Computed values

At the r2SCAN+rVV10 level, the Wulff shape of β (C2/m) Ga2O3 (with water at a chemical potential of -1.0 eV from a free molecule's energy at 0 K, built from the faces (-201), (001), (010), (100)) (remark: not checked against measurements) shows an A_(100)/A_tot of 23 %, an A_(001)/A_tot of 29 %, an A_(-201)/A_tot of 20 % and an A_(010)/A_tot of 28 %.